Compound & Symmetry & Case & Method & Remark & Result \\
\hline
triclinic Al$_{3}$In$_{3}$P$_{4}$Sb$_{2}$ & P1 & neutral $\mathrm{O_{i}}$, vs. pure elements, 24 atoms/cell & optPBE-vdW & doubtful: it includes the strain energy of another functional's geometry & defect formation enthalpy ΔH$_{f}$ -1.90 eV \\
orthorhombic Sn$_{2}$MgO$_{3}$ & Pmm2 & - & HSE06+D3 & - & a-axis lattice constant 3.795 Å; lattice constant b 11.38 Å; lattice constant c 4.836 Å; mass per unit volume 4.927 g cm⁻³; mean NN distance 2.069 Å; average interlayer distance d 4.836 Å \\
Ga4Al3P4As3 & Imm2 & neutral As-on-Al antisite (site 1 of 3), 28-atom cell & HSE06 & - & calculated widest DOS gap near the Fermi level E$_{F}$ 0.211 eV; calculated gap between the highest occupied and lowest unoccupied levels 0.000 eV \\
trigonal PtSSe & P-3m1 & $\mathrm{In_{Pt}}$, substitution level 1/8 & rev-vdW-DF2 & - & substitution energy E$_{sub}$ 0.05 eV \\
tetragonal Al$_{2}$Rh$_{3}$W (110) & P4/mmm & film 12.1 angstroms in thickness & HSE06 & - & work function φ 4.69 eV \\
monoclinic Sn$_{2}$Ti$_{2}$ZrS$_{10}$ & C2/m & free-standing 2D crystal, N = 2 layers & HSE06+D3(BJ) & - & calculated smallest direct gap 1.742 eV; directionally averaged hole effective mass (harmonic mean) 0.439 mₑ \\
hexagonal WSc$_{6}$Sb$_{2}$ (10-10) & P-62m & film 6.5 angstroms in thickness & r2SCAN & - & calculated E$_{gap}$ 0.00 eV \\
tetragonal Ga$_{2}$Zn$_{3}$Ge$_{3}$N$_{8}$ & P-4 & - & r2SCAN & - & a-axis lattice constant 4.532 Å; lattice constant c 8.858 Å \\